Simulation summary

Q: What does DFT (r2SCAN) give for La2P4O8BrCl [I4/mmm]?
A: The ΔHf is -1.59 eV per atom.

Q: What does SevenNet-l3i5 (machine-learned potential) give for stannite Ag2ZnSiSe4 [I-42m] (-1.5% biaxial strain in the (001) plane)?
A: The volume per atom is 24.7 Å3/atom.